First-principles data

B impurity at the bcc Mo Σ9 (114)[1$\bar{1}$0] symmetric tilt GB, interstitial dopant, areal concentration 4.75×10¹⁸ m⁻²
functional: PBEsol + Landauer transport
remark: the same calculation in r2SCAN missed its lab check on pure metals' clean boundaries
change in specific resistance relative to the clean grain boundary: 0.17 fΩ m²
ASR (area-specific resistance): 1.01 fΩ m²
mean reflection coefficient for electrons: 56.2 %
area-normalized Landauer conductance: 0.5555 ×10¹⁵ S/m²

gaseous ZnMe(OSiMe3), name: methyl(trimethylsiloxo)zinc
functional: ωB97X-D3(BJ)
Zn Hirshfeld charge: 0.57 e
Hirshfeld charge on the CH₃ ligand: -0.19 e
Hirshfeld charge on the trimethylsiloxo ligand: -0.38 e

the gas-phase reaction HfCp2H2 → HfCp2H + H
functional: a collision-limit estimate on CCSD(T)//PBE0-D3(BJ)
remark: not checked against measurements
log10 of the upper-bound first-order rate constant (s⁻¹) in the high-pressure limit at 200 °C: -17.5
log10 of the upper-bound first-order rate constant (s⁻¹) in the high-pressure limit at 300 °C: -11.6
log10 of the upper-bound first-order rate constant (s⁻¹) in the high-pressure limit at 400 °C: -7.4

a parallel bilayer of WS2 with its upper layer shifted 5/12 of the cell's long diagonal from AbA AbA stacking, at +1% biaxial strain, sites lettered from the bottom, anions in capitals, AbA BcB is at 1/3
functional: r2SCAN+rVV10
remark: not checked against measurements
total energy relative to the AbA BcB configuration: 8.20 meV per unit cell
interlayer distance between facing atomic planes: 3.183 Å
electrostatic potential difference (vacuum above minus vacuum below): -35.9 mV

α-cristobalite SiO$_2$(101) at a single-silanol coverage of 4.9 groups/nm², etch step (*O)Si(OH)3 + H2O(g) → *OH + Si(OH)4(g) (H2O breaking the last Si-O back bond, with a neighbouring group of the surface as the proton's relay; once the site has reacted with 2 H2O), cell area 1.63 nm²
functional: HSE06-D3(BJ)//r2SCAN+rVV10 with a CCSD(T) cluster correction
remark: not checked against measurements
adsorption energy of the pre-reaction complex (negative if exothermic): -0.65 eV
overall reaction energy (isolated reactants to isolated products): 0.84 eV
final-state energy relative to the separated reactants (products still adsorbed): -0.35 eV
desorption energy of the gas-phase product: 1.19 eV

bare W(110), reaction HfCl4 → HfCl3* + Cl* at a full inhibitor layer of hexanethiol (bound by HexSH → C6H13S* + ½ H2; 6.1 per nm²), less one molecule per cell,, 1.48 nm² cell, gas at 10 Pa
functional: transition-state theory on optB88-vdW//r2SCAN+rVV10
remark: not checked against measurements; from a constrained structure, not a true saddle; the inhibitors move aside, over an unknown barrier; the reference layer relaxed to a lower form; the top may be a constrained point on the way into the layer; with estimated vibrations
Arrhenius activation energy E$_a$ with the adsorbed state as initial state, T = 250 °C: 1.72 eV
log10 k$_{fwd}$ (k$_{fwd}$ in s⁻¹, adsorbed reactant) at 250 °C: -4.4
log10(k$_{rev}$/s⁻¹) at 250 °C: -2.2
log10 of the reaction probability per impingement at T = 250 °C: -15.8

the reaction Ta(N(CH3)2)(NH)* → Ta(HN(CH3)2)N* on N-terminated ε-TaN(10-11)
functional: r2SCAN+rVV10//rev-vdW-DF2
remark: the same calculation in rev-vdW-DF2 missed its lab check
activation energy from the adsorbed reactant: 1.77 eV

polar o-phase (Pca21) ZrO$_2$ (111) film with 5 layers of metal ions and vacuum on both sides, polar axis along c, 4 O per surface replaced by 2 F each, per 46 Å² cell
functional: r2SCAN+rVV10
remark: the same calculation in HSE06 missed its lab check; the k-mesh can miss a band edge
IP (bulk VBM, P⁺ surface): 8.53 eV
ionization energy (IE) from the bulk VBM at the face with negative polarization charge: 9.22 eV

the gas-phase dissociative ionization e⁻ + TaHCl → TaCl + H⁺ + 2 e⁻
functional: r2SCAN-D4//ωB97X-D3(BJ)
remark: not checked against measurements; includes a large, rough spin-orbit shift; a ground state's spin is unsure
E$_{th}$ (thermochemical, 0 K): 16.77 eV

one Cs atom on a free-standing 1H-WSe$_2$ monolayer with a top-bottom Se vacancy pair at the closest possible separation, activated state for permeation through the membrane
functional: r2SCAN+rVV10
sheet deformation energy: 5.99 eV

reaction 2 Ir(CH2CHCH2)(CO)3(g) + 11 AlH3(N(CH3)3)(g) → Ir2Al9(s) + 2 AlH2(CH2CHCH2)(g) + 11 N(CH3)3(g) + 6 CO(g) + 29/2 H2(g)
functional: RPBE//rev-vdW-DF2
remark: this method missed its lab check, putting depositions too far uphill
reaction energy without zero-point or thermal corrections: -2.72 eV
reaction free energy ΔG(T = 200 °C, p$_i$ = 1 bar for each gas): -16.05 eV
reaction free energy ΔG(T = 300 °C, p$_i$ = 1 bar for each gas): -18.60 eV
reaction free energy ΔG(T = 400 °C, p$_i$ = 1 bar for each gas): -21.16 eV

B segregant at the Ti-terminated Ru(0001)/TiN(111) coincidence interface, lowest-energy interstitial site, 1 solute per 1.01 nm², 16:13 surface-cell coincidence, twist 13.9°, TiN strain 0.3% and 0.3%
functional: DFT (r2SCAN)
remark: not checked against measurements; an idealized interface, with no sites tried inside the TiN
E$_{seg}$ vs. interstitial solute in bulk Ru (E$_{seg}$ < 0: segregation favored): -1.11 eV

neutral Cl loss channel in DEA to gaseous SnCl$_2$(AsH$_3$) leaving SnCl(AsH$_3$)⁻ as a loosely bound complex
functional: r2SCAN-D4//ωB97X-D3(BJ)
remark: not checked against measurements
E$_{th}$ (thermochemical, 0 K): 2.68 eV

electron-induced loss of a singly charged fluorine cation from gas-phase MoF$_2$Cl$_2$ leaving neutral MoFCl$_2$ and 2 free electrons
functional: r2SCAN-D4//ωB97X-D3(BJ)
remark: not checked against measurements
E$_{th}$ (thermochemical, 0 K): 22.35 eV

bare ($\bar{1}$11) surface of monoclinic HfO$_2$, C atom (bonded to 3 H and Si; one of 6 alike) of intact adsorbed SiMe3(NHSiMe3), at a coverage of 0.76/nm²
functional: PBEsol ΔSCF on r2SCAN+rVV10 geometries
remark: not checked against measurements; at best metastable, as a reacted form is lower
core-level C 1s binding-energy shift (relative to C bonded to 3 H and Si in gaseous SiMe3(NHSiMe3)): 0.22 eV

amorphous InGaZnO$_4$ (a-InGaZnO$_4$), O atom (bonded to 2 In, 1 Ga and 1 Zn; 2.70 Å from the defect) at an O vacancy holding two H (charge 0; as two H on metals; the missing O was bonded to 1 In, 1 Ga and 1 Zn; nearest metals Ga at 1.8 Å, Zn at 2.2 Å, In at 2.3 Å, Zn at 2.8 Å and Ga at 3.6 Å)
functional: DFT (r2SCAN)
remark: such values missed their lab check; a learned potential made the glass; includes a lasting rearrangement of the glass
¹⁷O QCC (C_Q): -3.33 MHz
asymmetry parameter of the nuclear quadrupole interaction: 0.35

gas-phase dissociative ionization e⁻ + SiHMeCl → SiMeCl + H⁺ + 2 e⁻
functional: ωB97M-V//ωB97X-D3(BJ)
remark: not checked against measurements
E$_{th}$ (thermochemical, 0 K): 15.74 eV

Mg-for-B substitution in a suspended h-BN monolayer
functional: r2SCAN+rVV10+SOC
remark: the conduction band edge is a weakly bound state; such values missed their lab check
(0/+) level's depth below the conduction band minimum: 5.50 eV
(−/0) level's depth below the conduction band minimum: 3.60 eV

2×1 reconstruction of the clean Si(001) surface, reaction SnCl2(g) → SnCl2* (addition to dangling bonds; the Sn atom bridges the two sites) at the two atoms of one dimer (bare Ge and bare Ge), 2.36 nm² supercell
functional: r2SCAN+rVV10
remark: not checked against measurements
energy of the product relative to the separated reactants: -1.14 eV

gas-phase reaction BH2(NEtMe) → BH + HNEtMe
functional: ωB97M(2)//PBE0-D3(BJ)
remark: not checked against measurements
molar enthalpy of reaction, Δ_rH_m, at 298 K: 514.1 kJ/mol

amorphous Al2O3 with 7.2 OH per nm², reaction CHO2* + H* → H2 + CO2* at a full inhibitor layer of HCOOH (bound by HCOOH + OH* → CHO2* + H2O; 4.5 per nm²), 1.11 nm² cell
functional: transition-state theory on r2SCAN+rVV10
remark: this method missed its lab check on layers' densities and losses; one patch of a glass that a learned potential made; the initial surface has a lower form; the slab has a lower form; with estimated vibrations
log10 of the forward pre-exponential factor (in s⁻¹) at 250 °C: 13.5
log10 k$_{fwd}$ (k$_{fwd}$ in s⁻¹) at 250 °C: -4.5

(111)-oriented silicon in which every top surface atom carries one H atom, etch step (*Si)3Si• + SF4(g) → (*Si)3SiF + SF3(g) (the dangling bond taking F from SF4), cell area 1.15 nm²
functional: r2SCAN+rVV10
Si-F distance at the transition state (a bond that the reaction forms): 2.25 Å
scissile F–S bond length in the transition structure: 1.86 Å
ν$_{imag}$(TS) (lower bound): 297 cm^-1

aqueous oxidation of the Si-C bond of Si(OH)3-CH2SiH3 (a cluster model of SiC or SiCO) by peracetic acid, +3 explicit H₂O, c(etchant) = 1 mol/L, stepwise oxidation, alternative to the most favorable path found
functional: ωB97M-V/SMD//B3LYP-D4
remark: this method missed its lab check; probably too high, as this functional overestimates saddles with a long O-O bond
effective activation Gibbs energy at 25 °C (maximum rise above the lowest preceding minimum, reactants included): 161.8 kJ/mol

*NH$_2$N → *NHN + *H over Rh(211)
functional: rev-vdW-DF2
d(N–H) at the transition state for the bond being cleaved: 1.52 Å
ν$_{imag}$ of the transition state (magnitude, slab frozen): 714 cm^-1
transition-state net Bader charge of the adsorbate: -0.32 e
zero-point vibrational energy correction to the forward reaction barrier: -0.21 eV